Calculated properties

Within DFT (LDA), hexagonal Mg₃SeTe₂ (P-6m2) is found to have a CBM effective mass of 0.34 mₑ.
Within DFT-PBEsol, trigonal ordered Mg₀.₅Zn₀.₅O (P3m1) is found to have a CBM effective mass of 0.25 mₑ.
Within DFT-PBE, trigonal YScAlN₃ (P3m1) is found to have a CBM effective mass of 0.29 mₑ.
NaH2Sb3O9 (P-1) was studied in DFT-PBEsol, where its CBM effective mass equals 0.40 mₑ.
Within DFT-PBEsol, monoclinic ordered Ge₁.₅Si₁.₅N₄ (Pm) (uniaxial strain ∥ [001]: +1%, transverse dimensions constant) is found to have a CBM effective mass of 0.37 mₑ.
rhombohedral PbMgI₄ (R-3m) was studied in rev-vdW-DF2, where its CBM effective mass equals 0.68 mₑ.
Within DFT-PBEsol, alumotantite (aluminum tantalate) (+0.5% biaxial strain parallel to (001)) is found to have a CBM effective mass of 0.87 mₑ.
An atomically thin sheet of SnZnSe₂ was studied in DFT-PBEsol, where its CBM effective mass equals 0.41 mₑ.
Within PBE+U, La4CuAlO8 (C2/m) (-1.2% biaxial strain in the (010) plane) (remark: doubtful) is found to have a CBM effective mass of 1.24 mₑ.
orthorhombic indium vanadate (Cmmm) was studied in DFT (r2SCAN), where its CBM effective mass equals 0.95 mₑ.
tetragonal aluminum niobate (P-4m2) (lattice parameters set to ScNbO₄ values) was studied in DFT-PBE (remark: doubtful), where its CBM effective mass equals 0.69 mₑ.
Zn2HfSnO6 (R3) was studied in DFT (r2SCAN), where its CBM effective mass equals 0.30 mₑ.
Within GLLB-SC, β-germanium nitride is found to have a CBM effective mass of 0.25 mₑ.
Within rev-vdW-DF2, Ge2SbBiS5 (P3m1) is found to have a CBM effective mass of 0.23 mₑ.
AlGaAs2 (P3m1) was studied in DFT-PBEsol, where its CBM effective mass equals 0.07 mₑ.
tetragonal bismuth arsenate (I4₁/a) (-2% biaxial strain parallel to (001)) was studied in AM05, where its CBM effective mass equals 0.58 mₑ.
Within DFT (LDA), trigonal HfSSe (P3m1) (+3% biaxial strain parallel to (0001)) is found to have a CBM effective mass of 0.58 mₑ.
Within PBEsol+U, tetragonal ordered GeHf₀.₅Ti₀.₅O₃ (P4/mmm) is found to have a CBM effective mass of 0.25 mₑ.
Within DFT-PBE, PbSrHf2O6 (Pmm2) (+1.5% shear strain between [010] and [100]) (remark: doubtful) is found to have a CBM effective mass of 1.07 mₑ.
Within DFT-PBE, monoclinic Ta₃VO₁₀ (Pm) (+2% biaxial strain parallel to (001)) (remark: doubtful) is found to have a CBM effective mass of 3.94 mₑ.
monoclinic scandium niobate (P2₁) was studied in DFT-PBEsol (remark: doubtful), where its CBM effective mass equals 2.43 mₑ.
Within GFN1-xTB (tight binding), beta-silicon nitride (P6₃/m) (-0.75% [0001] uniaxial strain) is found to have a CBM effective mass of 1.23 mₑ. In the lab, Si3N4 (amorphous) shows an electron mass of 0.5 m_e (film, approximate value).
α-quartz SiO2 (P3221) (-0.75% biaxial strain in the (11-20) plane) was studied in DFT-PBEsol, where its CBM effective mass equals 0.50 mₑ. Experiment gives SiO2 (amorphous) an electron mass of 0.5 m_e (film, tunnelling effective mass, thermally grown thin oxide, Fowler-Nordheim tunnelling).
monoclinic H₁₂CrAs₄Cl₂I (C2/m) was studied in DFT-PBEsol (remark: doubtful), where its CBM effective mass equals 1.31 mₑ.
Al3PAs2 (P3m1) was studied in PBEsol+D3, where its CBM effective mass equals 0.35 mₑ.
Within DFT-PBE, CuScHfTiO6 (R3) (remark: doubtful) is found to have a CBM effective mass of 3.19 mₑ.
pyrargyrite (Ag3SbS3) (R3c) (at 2 GPa) was studied in DFT-PBEsol, where its CBM effective mass equals 0.39 mₑ.
Within DFT (r2SCAN), monoclinic Mg₂InVO₆ (Cc) (remark: doubtful) is found to have a CBM effective mass of 4.59 mₑ.
orthorhombic ordered Hf₀.₂₅Zr₀.₅Ti₀.₂₅O₂ (C222) (+2% biaxial strain parallel to (001)) was studied in DFT-PBEsol, where its CBM effective mass equals 0.88 mₑ.
wurtzite ZnSe (P63mc) (-3% biaxial strain in the (0001) plane) was studied in DFT-PBE, where its CBM effective mass equals 0.10 mₑ. When unstrained ZnSe (cubic, F-43m) is measured, the electron mass is 0.17 m_e.
trigonal ScGe₂SbTe₅ (P3m1) was studied in DFT (LDA), where its CBM effective mass equals 0.38 mₑ.
GeSi2N4 (P21/m) (+1.6% biaxial strain in the (001) plane, other dimensions held) was studied in GFN1-xTB (tight binding), where its CBM effective mass equals 1.00 mₑ.